MoCo3Si5 (I-4m2), neutral antisite Si on the Co sublattice (Si_Co) (next to 8 Si), simulation box of 36 atoms / LDA / electronic density of states near the Fermi level (within about 0.4 eV) 0.354 states/eV per atom
Nb3VRh4In2 (Amm2) / PBEsol / cell volume per atom 16.1 A^3/atom
La2SbTe3(100) surface (P4/nmm), d_slab = 6.6 Å / HSE06 / electronic density of states near the Fermi level (within about 0.2 eV) 0.418 states/eV per atom
Ti3NbFe2 (P4/mmm) / MACE-MPA-0 (machine-learned potential) (remark: without LO-TO splitting) / top zone-centre optical mode 324 cm⁻¹